Simulation summary

tetragonal BeNiMn (space group #107)
functional: r2SCAN
average volume per atom: 10.6 Å³/atom

cubic AlNaCs$_2$F$_6$ (space group #225), non-spin-polarized
functional: r2SCAN
crystallographic density D$_x$: 4.49 g/cc
cohesive energy: 4.56 eV/atom